Calculations on a silver atom occupying a gold lattice site (Ag_Au) in Be12Au [I4/mmm] (substituted fraction x = 1/4) with r2SCAN-L yield a mean density of states in a window of roughly ±0.4 eV centred on E_F of 0.245 states/eV per atom.

Calculations on a neutral missing nickel atom (V_Ni) (14-fold site) in Au2Ni3Sn2 [R-3m] (cell size N_atoms = 28) with HSE03 yield a mean density of states in a window of roughly ±0.4 eV centred on E_F of 0.364 states/eV per atom.

With mBEEF, we obtain for an arsenic atom occupying a nitrogen lattice site (As_N) (next to 6 Ta) in Ta2MoN3 [P-6m2] (substituted fraction x = 1/12) a mean density of states in a window of roughly ±0.4 eV centred on E_F of 0.321 states/eV per atom.

With MVS, we obtain for WRu2 [I4_1/amd] a mean density of states in a window of roughly ±0.4 eV centred on E_F of 0.770 states/eV per atom.

Calculations on Cr2AlC [R-3m] with HISS (remark: doubtful: the result may owe much to the strain of another method's geometry) yield a mean density of states in a window of roughly ±0.4 eV centred on E_F of 0.282 states/eV per atom, a spin polarisation of the electronic states near the Fermi level of 0.01 % and a highest spin magnetic moment among all atomic sites of 2.546 μ_B.

With HSE, we obtain for the (10-10) surface of Mg2NiSi [P63/mmc] (7.1 Å film) a mean density of states in a window of roughly ±0.4 eV centred on E_F of 0.322 states/eV per atom.

Calculations on a zinc atom occupying a silver lattice site (Zn_Ag) in Au3Ag2In3 [P6_3/mcm] (substituted fraction x = 1/8) with BEEF-vdW yield a mean density of states in a window of roughly ±0.4 eV centred on E_F of 0.295 states/eV per atom.

With BEEF-vdW, we obtain for a neutral missing gold atom (V_Au) in La2Rh2Au [Cmmm] (cell size N_atoms = 25) a mean density of states in a window of roughly ±0.4 eV centred on E_F of 0.641 states/eV per atom.

Calculations on Pb substituting for Bi in Ba2SnBiO6 [Fm-3m] (1 in 4) with GGA-PBEsol yield a mean density of states in a window of roughly ±0.4 eV centred on E_F of 0.088 states/eV per atom.

Calculations on Rh2MoO6 [P4_2/mnm] with GGA-PBEsol yield a mean density of states in a window of roughly ±0.4 eV centred on E_F of 0.401 states/eV per atom.

With r2SCAN+rVV10+SOC, we obtain for a bismuth atom occupying a niobium lattice site (Bi_Nb) in NbReS4 [P-1] (substituted fraction x = 1/6) a mean density of states in a window of roughly ±0.4 eV centred on E_F of 0.268 states/eV per atom.

Calculations on Mn3FeNi12 [Cmmm] with r2SCAN+rVV10 yield a mean density of states in a window of roughly ±0.4 eV centred on E_F of 0.535 states/eV per atom, a spin polarisation of the electronic states near the Fermi level of -31.70 % and a highest spin magnetic moment among all atomic sites of 3.611 μ_B.

Calculations on Ca2Cu2Sn(010) [C2/c] (5.6 Å slab) with HSE yield a mean density of states in a window of roughly ±0.4 eV centred on E_F of 0.460 states/eV per atom.

With r2SCAN+rVV10, we obtain for Pd3Bi2MnO8 [P-1] a mean density of states in a window of roughly ±0.4 eV centred on E_F of 0.167 states/eV per atom, a spin polarisation of the electronic states near the Fermi level of 13.70 % and a highest spin magnetic moment among all atomic sites of 2.714 μ_B.

With GGA-PBEsol, we obtain for an iron atom occupying a copper lattice site (Fe_Cu) in L21 CeCu2In (substituted fraction x = 1/16) a mean density of states in a window of roughly ±0.4 eV centred on E_F of 1.930 states/eV per atom and a highest spin magnetic moment among all atomic sites of 2.178 μ_B.

With SG4, we obtain for Ca3Mg2Ag [C2/m] a mean density of states in a window of roughly ±0.4 eV centred on E_F of 0.780 states/eV per atom.

With DFT-LDA, we obtain for Sc3GeN2 [P6_3/mmc] a mean density of states in a window of roughly ±0.4 eV centred on E_F of 0.230 states/eV per atom.

With r²SCAN, we obtain for a neutral missing scandium atom (V_Sc) (next to 12 Al, 1 Hf and 3 Sc) in Sc3HfAl8 [P3m1] (cell size N_atoms = 36) a mean density of states in a window of roughly ±0.4 eV centred on E_F of 0.503 states/eV per atom.

With r²SCAN, we obtain for a scandium atom occupying a zirconium lattice site (Sc_Zr) in ZrPd6In [P4/mmm] (substituted fraction x = 1/4) (remark: doubtful: the average over energy may be far from the value at the Fermi level itself, and can even change the other way) a mean density of states in a window of roughly ±0.4 eV centred on E_F of 0.488 states/eV per atom.

With GGA-PBEsol, we obtain for Th3Pt4 [R-3] a mean density of states in a window of roughly ±0.4 eV centred on E_F of 0.661 states/eV per atom.

With optB88-vdW, we obtain for a palladium atom occupying a platinum lattice site (Pd_Pt) in Pt2NiCu9 [P-3m1] (substituted fraction x = 1/6) a mean density of states in a window of roughly ±0.4 eV centred on E_F of 0.528 states/eV per atom.

With GGA-PBEsol, we obtain for a cerium atom occupying a titanium lattice site (Ce_Ti) (6-fold site) in ε-titanium monoxide (5.56% Ce substitution) (remark: doubtful: the average over energy may be far from the value at the Fermi level itself, and can even change the other way) a mean density of states in a window of roughly ±0.4 eV centred on E_F of 0.417 states/eV per atom.

Calculations on an indium atom occupying an antimony lattice site (In_Sb) in Yb4Rh7Sb6 [Im-3m] (substituted fraction x = 1/24) with r²SCAN (remark: doubtful: two programs disagree under PBEsol) yield a mean density of states in a window of roughly ±0.4 eV centred on E_F of 3.655 states/eV per atom.

Calculations on NaBa3IrO6 [R-3c] with GGA-PBEsol yield a mean density of states in a window of roughly ±0.4 eV centred on E_F of 0.420 states/eV per atom, a spin polarisation of the electronic states near the Fermi level of -54.85 % and a highest spin magnetic moment among all atomic sites of 0.889 μ_B.